{"formula": "GeHfS3Se", "sg": "P3m1, trigonal", "xc": "PET-MAD-S 1.6+D3(BJ) (machine-learned potential)", "bulk modulus K [GPa]": 36}
{"formula": "Ga4TeSe2S", "sg": "P3m1", "xc": "SevenNet-l3i5+D3(BJ) (machine-learned potential)", "bulk modulus K [GPa]": 29}
{"formula": "CuO2Zn", "sg": "P3m1, trigonal", "xc": "SevenNet-l3i5 (machine-learned potential)", "bulk modulus K [GPa]": 110}
{"formula": "Au4MgSn", "sg": "F-43m, cubic", "xc": "MACE-MPA-0 (machine-learned potential)", "bulk modulus K [GPa]": 84}